compound & space group & functional & result \\
\hline
SrRuSi & P4/nmm & r2SCAN & volume per atom 25.5 Å3/atom \\
monoclinic RuMg$_{2}$Cl$_{6}$ & #12 & G0W0 with spin-orbit coupling & calculated bandgap 4.14 eV \\